First-principles data

compound	symmetry	method	theoretical least direct gap [eV]	theoretical band gap with spin-orbit coupling [eV]
LiCaSb	Pnma, no. 62	HSE06	1.21	1.05